First-principles data

crystal, symmetry, functional, shear modulus [GPa], Young's modulus [GPa]
ZrCl2, P63/mmc, r2SCAN+D4, 21, 53